Computed values

formula, case, functional, remark, "nearest Pt neighbor distance of the added N, relaxed geometry [Å]"
wurtzite Al0.67Sc0.33N(0001) thin-film capacitor with its top and bottom Pt(111) electrodes shorted together, "8 cation planes thick, ordered alloy with zigzag chains of the rarer cation, fcc Pt strained to fit the film, abrupt single-domain model, polarized from bottom to top, with one added N atom in the top electrode, one per 55 Å², neutral cell", r2SCAN+rVV10, not checked against measurements, 1.95